First-principles data

LDA run on rhombohedral MgZnO2 in R-3m, (11-20) surface plane, d_slab = 4.5 Å finished: ionization energy = 4.55 eV
PBEsol run on Al5PAs4 in Imm2 finished: cell volume per atom = 22.4 A^3/atom
PBE+U run on elpasolite Rb2NaFeF6, K-for-Rb substitution, site fraction 1/8 finished: total magnetic moment per cell = 20 Bohr magnetons, maximum atom-resolved spin moment = 4.261 Bohr magnetons
r2SCAN+D3(BJ) run on orthorhombic TiOCl in Pmmn, two-dimensional structure, 1L finished: electronic DOS in a window of about ±0.2 eV centered on the Fermi energy = 0.512 states/eV per atom